* ordered Ga0.2Al0.8Sb (Imm2): HSEsol εs 12
* GaInZnTe4 (I-4): r2SCANh εs 11
* GaZn2CuTe4 (I-42m): HSEsol εs 10
* B3 CaTe: r2SCAN+rVV10 εs 6